Calculated properties

With r2SCAN, we obtain for the point defect Er_{Li} in ferroelectric LiTaO3 (R3c, No. 161) a non-4f unpaired-electron count for net charge +2 of 0.0 and a non-4f unpaired-electron count for net charge +1 of 1.